## La2Cu3Si (space group P63/mmc)
PBEsol results
compression modulus: 91 GPa

## Al2 Ge1 Te1 (space group I$\bar{4}$2d)
SCAN results
remark: doubtful
electron band mass: 0.33 m_e

## Au4 Cu1 Pd3 (space group C2/m)
r2SCAN+SOC results
remark: doubtful: the average over energy may be far from the value at the Fermi level itself, and can even change the other way
near-Fermi-level density of states (DOS, window half-width ≈ 0.4 eV): 0.473 states/eV per atom

## Au1 Co1 Cu1 Sn3 (space group P$\bar{3}$m1), Pd substitutional on Cu ($\mathrm{Pd_{Cu}}$), substituted fraction x = 1/6
r²SCAN results
ΔE$_{sub}$: -0.92 eV

## Ag1 Sc1 Sn1 (space group P$\bar{6}$m2), (11$\bar{2}$0) slab, 11.7 Å thin film
WC results
WF: 4.27 eV

## Fe1 Ga1 Ir1 Ti1 (space group F$\bar{4}$3m), (1 1 0) slab, 6.3 Å thin film
r²SCAN results
remark: doubtful
avg. NN distance r$_{NN}$: 2.532 Å
slab thickness between the outermost nuclei: 4.669 Å
shortest interatomic distance: 2.488 Å

## Sn$_2$Se$_3$ (tin sesquiselenide) (space group R$\bar{3}$c), (0001) slab, 6.5 Å thin film
r2SCAN+D3(BJ) results
computed electronic band gap: 0.79 eV

## Ir1 Ta8 (space group I4/mmm), neutral Ir on the Ta site ($\mathrm{Ir_{Ta}}$) (14-fold site), in the tantalum-rich limit, using a cell of 27 atoms
PET-MAD-S 1.6 (machine-learned potential) results
E$_{form}$: 0.63 eV

## As1 Sc1 Y1 (space group P4/nmm), (1 0 1) slab, 7.2 Å thin film
PBEsol results
surface energy: 1.63 J/m2

## Mn2 Sb1 Ti1 (space group Fm$\bar{3}$m), Bi substitutional on Sb ($\mathrm{Bi_{Sb}}$), substituted fraction x = 1/8
r²SCAN results
remark: doubtful
near-Fermi-level density of states (DOS, window half-width ≈ 0.4 eV): 0.623 states/eV per atom
near-E$_F$ spin polarization: -36.07 %
net magnetic moment of the simulation cell (spin only): 36.69 μ_B
maximum local spin moment: 2.954 μ_B

## wolframite-type scandium tantalate, Al substitutional on Sc ($\mathrm{Al_{Sc}}$), substituted fraction x = 1/4
evGW0@r2SCAN results
computed largest energy gap near the Fermi level: 6.230 eV
computed energy separation between the highest filled and lowest empty states: 6.230 eV

## InGa4P4As (space group R3m)
PET-OMat-S+D3(BJ) (machine-learned potential) results
compression modulus: 74 GPa

## Cd3 Se1 Te4 Zn2 (space group I$\bar{4}$m2)
MACE-MPA-0 (machine-learned potential) results
single-crystal elastic constant C44: 20.70 GPa
Poisson's ratio (Voigt–Reuss–Hill average): 0.333
aggregate compressional wave velocity V$_P$: 3.347 km/s
transverse wave speed c$_T$ in a polycrystalline solid: 1.674 km/s
Debye characteristic temperature from elastic data: 175.3 K

## Li4 S1 Se1 (space group P4/mmm)
r²SCAN results
formation energy: -1.49 eV per atom

## Hf2Zn2Ga (space group Cmmm), (110) surface, 8.0 Å film
rev-vdW-DF2 results
near-Fermi-level density of states (DOS, window half-width ≈ 0.2 eV): 0.852 states/eV per atom

## Ge1 Mo1 Pt2 Si2 (space group Pmc2$_1$), (1 1 0) slab, 9.8 Å thin film
TM results
remark: doubtful: it includes the strain energy of another functional's geometry
surface energy: 2.19 J/m2

## As1 S1 U1 (space group P4/nmm)
HISS results
near-Fermi-level density of states (DOS, window half-width ≈ 0.2 eV): 0.285 states/eV per atom
near-E$_F$ spin polarization: 57.53 %
maximum local spin moment: 2.405 μ_B
observed: ordered moment 1.14 μB (for U, neutron diffraction)

## F6 Hg1 Rb1 Sc1 (space group P312)
SOGGA results
average ε$_∞$: 2.268
directionally averaged long-wavelength refractive index: 1.506

## Ge1 V5 (space group Cmmm), (0 1 0) slab, 6.1 Å thin film
HSEsol+SOC results
WF: 4.99 eV

## Pt8 Te1 (space group I4/mmm), neutral Pt monovacancy ($\mathrm{V_{Pt}}$) (next to 11 Pt and 1 Te), in the platinum-rich limit, using a cell of 27 atoms
r2SCAN+SOC results
remark: doubtful: it includes the strain energy of another functional's geometry
E$_{form}$: 0.48 eV

## Al2 Fe1 Mn1 Rh2 Ti2 (space group P$\bar{4}$m2), neutral Mn on the Ti site ($\mathrm{Mn_{Ti}}$), calculated in a cell of 32 atoms
HSE06 results
near-Fermi-level density of states (DOS, window half-width ≈ 0.4 eV): 0.096 states/eV per atom
near-E$_F$ spin polarization: 82.59 %
net magnetic moment of the simulation cell (spin only): 11 μ_B
maximum local spin moment: 4.017 μ_B

## Ge6 S4 Se1 Sn1 Te2 (space group Imm2)
r²SCAN results
density: 4.970 g/cm³
avg. NN distance r$_{NN}$: 2.600 Å
lattice parameter a: 3.876 Å
cell parameter along the b axis: 5.728 Å
c-axis length: 30.61 Å
average distance between Se and its 6 nearest neighbours: 2.892 Å

## Cu1 Mg3 Sr1 (space group P2$_1$/m), neutral Sr monovacancy ($\mathrm{V_{Sr}}$), 60-atom cell, μ$_i$ = μ$_i$(pure element)
r²SCAN results
E$_{form}$: 1.91 eV

## As2 P1 Pd4 Sb1 Zr3 (space group Fmm2)
HSE06 results
formation energy: -0.91 eV per atom

## Fe3 Ni2 Pt1 (space group Pmma), (1 0 0) slab, 5.5 Å thin film
MACE-MPA-0 (machine-learned potential) results
surface energy: 2.18 J/m2

## Cd1 Hg2 S1 Te2 (space group Imm2), (1 0 0) slab, 4.5 Å thin film
r²SCAN results
VBM depth below vacuum: 5.30 eV

## Sc2CrH6 (space group Fm-3m)
HSE06 results
formation energy: -0.51 eV per atom

## SrPd2Sb2, (100) film, about 14 Å thick, with Cu for the outermost Pd
PBEsol results
WF: 3.98 eV

## Sc$_2$Te$_3$ (scandium(III) telluride) (space group Fddd), (1 0 0) slab, 6.1 Å thin film
HSE06 results
avg. NN distance r$_{NN}$: 2.783 Å
slab thickness between the outermost nuclei: 5.255 Å
shortest interatomic distance: 2.688 Å

## F10 Ga2 Ge1 Pb1 (space group C2)
PBEsol results
ω$_{max}$(Γ) of the simulation cell: 617.8 cm^-1

## VCr4Al (space group F-43m), Mn substituting for Cr, 1 in 16
r²SCAN results
ΔE$_{sub}$: -0.20 eV

## Sc6Al2CN (space group I4/mmm), Co substituting for Al, 1 in 6
HSE06 results
remark: doubtful: it includes the strain energy of another functional's geometry
ΔE$_{sub}$: 1.39 eV